DFT results

## AuGa<sub>2</sub>/3C-SiC(110) interface
r2SCAN meta-GGA results
interfacial energy: 1.82 J m⁻²

## Cu/GaSb(100) interface
r2SCAN meta-GGA results
interfacial energy: 0.94 J m⁻²

## TaSi<sub>2</sub>/AlN(000-1) interface
r2SCAN meta-GGA results
interfacial energy: 2.82 J m⁻²

## RhSi/AlN(0001) interface
r2SCAN meta-GGA results
interfacial energy: 2.16 J m⁻²

## Pd2Ga on β-Ga2O3(100)
r2SCAN meta-GGA results
interfacial energy: 1.74 J m⁻²

## YC2 on c-BN(001)
r2SCAN meta-GGA results
interfacial energy: 2.55 J m⁻²

## YGa<sub>6</sub>/GaSb(100) interface
r2SCAN meta-GGA results
interfacial energy: -0.07 J m⁻²

## Ni<sub>3</sub>Sn<sub>4</sub>/diamond(111) interface
r2SCAN meta-GGA results
interfacial energy: 3.84 J m⁻²